First-principles data

At the hybrid DFT (HSE06) level, Fe on Ga's site next to Sc on Ga's site in wurtzite GaN (P63mc) (charge 0, spin 5/2, about C1 symmetry, nucleus: Sc with 4 N at 2.05 to 2.07 Å, part of the defect, 3.21 Å from the atom with the most spin) (remark: not checked against measurements) shows an eQV_zz/h at the ⁴⁵Sc nucleus of -5.37 MHz and a nuclear quadrupole coupling asymmetry η of 0.19.
At the hybrid DFT (HSE06) level, W in an interstitial position ($\mathrm{W_{i}}$) in m-hafnium(IV) oxide (net spin 0 μB at charge 0 and 1 μB at charge -1) (remark: the spin is unsure; a lower electronic state was found; from an extrapolated curve; such values missed their lab check) shows a reorganization energy in charge state -1, from the optimized geometry of charge state 0 of 1.61 eV and a Huang–Rhys factor for lattice relaxation after the charge-state change 0 → -1, evaluated in charge state -1 of 64.
According to r²SCAN+rVV10 with HSE06 band edges, interstitial Ti in 2H-MoSe2 (P63/mmc) (in the growth that favours it most, with chemical potentials relative to the elements of -1.76 eV for Ti) (remark: a lower state may be missing; an unsure finite-size correction; not checked against measurements) has a defect formation energy ΔH$_D$,q (q = +4, E$_F$ = E$_V$) of 1.86 eV.
At the harmonic transition-state theory on rev-vdW-DF2 level, Ru(CO)$_4$* → Ru(CO)$_3$* + CO* on H-precovered, Al-terminated RuAl(100) (13.0 H/nm²) (1.07 nm² cell) (remark: this method missed its lab check on clean surfaces' barriers; the saddle has no imaginary mode on a rigid slab; the layer rearranges into a higher form than its reference, and a lower one may exist; may be too fast, as any rise to the separated fragments isn't counted) shows a base-10 logarithm of the reaction probability per incident gas molecule at 300 °C, if not blocked by the layer of 0.0.
According to HISS, an O–C defect pair ($\mathrm{O_{i}}$–$\mathrm{C_{i}}$) in 4H-carborundum (net spin 1 μB at charge +1 and 0 μB at charge 0) has a mass-weighted atomic displacement between the relaxed +1 and 0 charge states of 2.07 amu^½ Å and a peak atomic displacement for the +1/0 charge-state pair of 0.41 angstrom.
At the HSE06 ΔSCF on r²SCAN+rVV10 geometries level, an F atom (bonded to Cu of the surface; one of 2 alike) of reacted NF3 (split into NO (with O from the slab, with no bond to the surface) and 3 × F (on Cu)) on clean (111) surface of Cu$_2$O (coverage 0.81 per nm²) (remark: not checked against measurements; another termination may be more stable; the surface is metastable, as it has a lower form; includes a rearrangement of the slab; other products may be lower; less sure, as electrons probably drifted into a level that the hole pulls down) shows a ΔBE(F 1s) vs. F bonded to N in NF$_3$(g) of -6.98 eV.
At the r²SCAN+rVV10 level, a bilayer of WSiGeN4 (N-Si-N-W-N-Ge-N from the bottom) on MoSi2N4 in AbBcBbA AbBcBbA stacking (sites lettered from the bottom, anions in capitals, strained to a common lattice) (remark: not checked against measurements) shows an energy vs. the AbBcBbA BcCaCcB stacking of 67.08 meV per unit cell, a perpendicular distance between facing atomic planes of neighbouring layers of 3.499 angstrom and an out-of-plane potential difference (top minus bottom, in vacuum) of -556.2 mV.
According to r²SCAN molecular dynamics, the recoil ejection of Ru from the surface of Ru(0001), with a quarter layer of O in hcp hollows (2×2) (kick along the outward normal to the Ru atom, which has 9 Ru-Ru bonds to the surface and lies 1.23 Å below the highest atom, 1.01 nm² cell at 0 K, one trajectory after a recoil of 8.108 eV) has a ΔPE at 142.87 fs of 6.96 eV and a ΔPE at 181.87 fs of 7.17 eV.